DFT results

When Ge3P4 [I-42m] (temperature: 300) is calculated with r2SCAN, the highest principal lattice thermal conductivity (LTC) at 300 K from an r2SCAN phonon BTE calculation is 21.99 W/mK, the average lattice thermal conductivity κL at 300 K without isotope scattering (Boltzmann transport equation, r2SCAN) is 23.71 W/mK, the four-phonon scattering fraction for heat-carrying modes at 300 K from the Boltzmann transport equation with r2SCAN is 5.0 %, the thermal-conductivity-weighted median phonon mean free path at 300 K from r2SCAN BTE calculations is 110.1 nm, the a-axis lattice thermal conductivity at 300 K (r2SCAN, phonon BTE) is 20.81 W/mK and the lattice thermal conductivity along the b axis at 300 K (BTE, r2SCAN) is 20.81 W/mK.
We ran r2SCAN on Zn2TeSe [R3m] and found that its highest principal lattice thermal conductivity (LTC) at 300 K from an r2SCAN phonon BTE calculation is 11.39 W/mK and its increase in κL from natural abundance to isotopically pure at 300 K in r2SCAN is 4.5 %.
When Li2CaGeO4 (lithium calcium germanate) [I-42m] is calculated with r2SCAN, the highest principal lattice thermal conductivity (LTC) at 300 K from an r2SCAN phonon BTE calculation is 8.68 W/mK.
We ran r2SCAN on cubic double perovskite Ba2ScTaO6 and found that its highest principal lattice thermal conductivity (LTC) at 300 K from an r2SCAN phonon BTE calculation is 7.53 W/mK.
When Zr3GeO8 [I-42m] is calculated with r2SCAN, the highest principal lattice thermal conductivity (LTC) at 300 K from an r2SCAN phonon BTE calculation is 4.91 W/mK.
We ran r2SCAN on CaZn3O4 [Cm] and found that its highest principal lattice thermal conductivity (LTC) at 300 K from an r2SCAN phonon BTE calculation is 12.66 W/mK.
We ran r2SCAN on KVO2(SeO4)·H2O [P21/c] and found that its highest principal lattice thermal conductivity (LTC) at 300 K from an r2SCAN phonon BTE calculation is 1.77 W/mK.
We ran r2SCAN on wollastonite-type calcium metagermanate and found that its highest principal lattice thermal conductivity (LTC) at 300 K from an r2SCAN phonon BTE calculation is 3.08 W/mK.
We ran r2SCAN+rVV10 on Sr2Ca2As2O [I4/mmm] and found that its highest principal lattice thermal conductivity (LTC) at 300 K from an r2SCAN phonon BTE calculation is 4.70 W/mK.
When orthorhombic LaGaO3 [Pnma] is calculated with r2SCAN, the highest principal lattice thermal conductivity (LTC) at 300 K from an r2SCAN phonon BTE calculation is 5.27 W/mK.
When In2AlSb3 [I-4m2] is calculated with r2SCAN+rVV10, the highest principal lattice thermal conductivity (LTC) at 300 K from an r2SCAN phonon BTE calculation is 13.62 W/mK.
We ran r2SCAN on CuCdGaS3 [C222_1] (temperature: 300) and found that its highest principal lattice thermal conductivity (LTC) at 300 K from an r2SCAN phonon BTE calculation is 6.16 W/mK, its average lattice thermal conductivity κL at 300 K without isotope scattering (Boltzmann transport equation, r2SCAN) is 5.48 W/mK, its four-phonon scattering fraction for heat-carrying modes at 300 K from the Boltzmann transport equation with r2SCAN is 15.9 %, its thermal-conductivity-weighted median phonon mean free path at 300 K from r2SCAN BTE calculations is 146.2 nm, its a-axis lattice thermal conductivity at 300 K (r2SCAN, phonon BTE) is 4.13 W/mK and its lattice thermal conductivity along the b axis at 300 K (BTE, r2SCAN) is 5.93 W/mK.
We ran r2SCAN on Er4O4S3 [Amm2] and found that its highest principal lattice thermal conductivity (LTC) at 300 K from an r2SCAN phonon BTE calculation is 9.78 W/mK.
When Mg2SnGeAs4 [I-4] is calculated with r2SCAN+rVV10, the highest principal lattice thermal conductivity (LTC) at 300 K from an r2SCAN phonon BTE calculation is 13.20 W/mK and the κL enhancement of the isotopically pure crystal over natural abundance at 300 K in r2SCAN with van der Waals interactions is 2.19 %.
We ran r2SCAN on 4H-silicon carbide [P6_3mc] and found that its highest principal lattice thermal conductivity (LTC) at 300 K from an r2SCAN phonon BTE calculation is 429.60 W/mK and its increase in κL from natural abundance to isotopically pure at 300 K in r2SCAN is 12.8 %.
When TlSe-type thallium indium ditelluride is calculated with r2SCAN+rVV10, the highest principal lattice thermal conductivity (LTC) at 300 K from an r2SCAN phonon BTE calculation is 1.00 W/mK.
We ran r2SCAN on In3AlO6 [R-3] and found that its highest principal lattice thermal conductivity (LTC) at 300 K from an r2SCAN phonon BTE calculation is 13.62 W/mK.
When CuPtSbS3 [P2_12_12_1] is calculated with r2SCAN, the highest principal lattice thermal conductivity (LTC) at 300 K from an r2SCAN phonon BTE calculation is 3.93 W/mK.
We ran r2SCAN+rVV10 on chalcopyrite ZnSnAs2 [I-42d] and found that its highest principal lattice thermal conductivity (LTC) at 300 K from an r2SCAN phonon BTE calculation is 18.69 W/mK.
When Cu2ZnSiTe2Se2 [C2] (temperature: 300) is calculated with r2SCAN, the highest principal lattice thermal conductivity (LTC) at 300 K from an r2SCAN phonon BTE calculation is 4.31 W/mK, the average lattice thermal conductivity κL at 300 K without isotope scattering (Boltzmann transport equation, r2SCAN) is 3.84 W/mK, the four-phonon scattering fraction for heat-carrying modes at 300 K from the Boltzmann transport equation with r2SCAN is 14.0 %, the thermal-conductivity-weighted median phonon mean free path at 300 K from r2SCAN BTE calculations is 92.2 nm, the a-axis lattice thermal conductivity at 300 K (r2SCAN, phonon BTE) is 3.32 W/mK and the lattice thermal conductivity along the b axis at 300 K (BTE, r2SCAN) is 3.78 W/mK.
We ran r2SCAN on LaBS3 [Pna2_1] and found that its highest principal lattice thermal conductivity (LTC) at 300 K from an r2SCAN phonon BTE calculation is 2.15 W/mK.
We ran r2SCAN+rVV10 on Cu2CdSnTe3Se [Cm] and found that its highest principal lattice thermal conductivity (LTC) at 300 K from an r2SCAN phonon BTE calculation is 4.64 W/mK.
We ran r2SCAN+rVV10 on ScGaTe3 [Cmc2_1] and found that its highest principal lattice thermal conductivity (LTC) at 300 K from an r2SCAN phonon BTE calculation is 5.70 W/mK.
We ran r2SCAN on Hf4PdC3 [P6_3/mmc] (temperature: 300) (remark: without scattering by electrons; metallic, and in good metals electrons carry most of the heat; the lattice part leaves out scattering by electrons, so may be too high) and found that its highest principal lattice thermal conductivity (LTC) at 300 K from an r2SCAN phonon BTE calculation is 8.88 W/mK, its average lattice thermal conductivity κL at 300 K without isotope scattering (Boltzmann transport equation, r2SCAN) is 7.29 W/mK, its a-axis lattice thermal conductivity at 300 K (r2SCAN, phonon BTE) is 8.88 W/mK, its lattice thermal conductivity along the b axis at 300 K (BTE, r2SCAN) is 8.88 W/mK and its lattice contribution to the c-axis thermal conductivity at 300 K from Boltzmann transport theory at the r2SCAN level is 3.34 W/mK.